First-principles data

DFT-r2SCAN run on ZrIn (P4/mmm), (100) surface, ending in Zr over In finished: work function = 3.11 eV
DFT-r2SCAN run on hexagonal Pt₂NdB (P6₂22, #180), (101̄1) surface, terminated by a half layer of Nd over NdPt finished: work function = 2.82 eV
DFT-r2SCAN run on B19 TiPd (Pmma), (100) surface, ending in TiPd over TiPd finished: work function = 4.15 eV
r2SCAN+rVV10 run on Sr8AuN4 (R-3m), (10-11) surface, ending in 2 Sr over AuN2 finished: work function = 2.57 eV
DFT-r2SCAN run on C15 Laves phase BaPd2 (Fd-3m), (111) surface, ending in Pd over Ba finished: work function = 2.40 eV
DFT-r2SCAN run on rhombohedral Y₈SiAs₄S₃ (R3̄m, #166), (101̄1) surface, terminated by a half layer of Y over SiAs₂S finished: work function = 2.21 eV
DFT-r2SCAN run on Ga-1212 (GaCu₂PrSr₂O₇), (310) surface, terminated by Ga over O finished: work function = 3.88 eV
DFT-r2SCAN run on Ta3Si (P42/n), (100) surface, ending in Ta over Si and Ta finished: work function = 4.10 eV
DFT-r2SCAN run on TaW3 (Cmcm), (110) surface, ending in TaW over 2 W finished: work function = 4.03 eV
DFT-r2SCAN run on filled skutterudite Fe₄TbP₁₂, (110) surface, terminated by 2 P over Fe₂P₂ finished: work function = 4.94 eV
DFT-r2SCAN run on tetragonal Cu₂LuSi₂ (I4/mmm, #139), (103) surface, terminated by Cu over Si finished: work function = 4.37 eV
DFT-r2SCAN run on Sr2LuIrO6 (P21/c), (10-1) surface, ending in O over O and O finished: work function = 4.69 eV
DFT-r2SCAN run on tetragonal Ir₂MgO₆ (P4₂/mnm, #136), (100) surface, terminated by 3 O over MgIr₂ finished: work function = 6.20 eV
DFT-r2SCAN run on tetragonal Ga₄Co₃Fe (P4/mmm, #123), (100) surface, terminated by 4 Ga over FeCo₃ finished: work function = 3.85 eV
DFT-r2SCAN run on monoclinic Ba₅Nb₂O₁₁ (C2/c, #15), (111̄) surface, terminated by O over Ba₃O₄ finished: work function = 3.77 eV
r2SCAN+rVV10 run on CoBi3 (P21/c), (001) surface, ending in Bi over Bi and CoBi finished: work function = 3.93 eV
DFT-r2SCAN run on hexagonal Mn₆ScGe₆ (P6/mmm, #191), (0001) surface, terminated by 2 Ge over Ge finished: work function = 5.04 eV
DFT-r2SCAN run on monoclinic Ti₅S₈ (C2/m, #12), (201̄) surface, terminated by a half layer of Ti over 4 S finished: work function = 4.05 eV
DFT-r2SCAN run on B2 ZnYb, (100) surface, terminated by Zn over Yb finished: work function = 4.00 eV
DFT-r2SCAN run on MgTi4N5 (Immm), (011) surface, ending in Mg over N finished: work function = 3.49 eV
DFT-r2SCAN run on tetragonal Ga₄AgCu (P4/mmm, #123), (100) surface, terminated by AgGa₂ over CuGa₂ finished: work function = 4.52 eV
DFT-r2SCAN run on tetragonal MgLaCa (P4/nmm, #129), (101) surface, terminated by CaLa over CaLa finished: work function = 2.83 eV
DFT-r2SCAN run on eta-carbide-type Fe₃W₃N, (110) surface, terminated by a half layer of Fe over W₂Fe₃N finished: work function = 4.20 eV
DFT-r2SCAN run on LaRhC2 (P41), (001) surface, ending in Rh over C finished: work function = 4.32 eV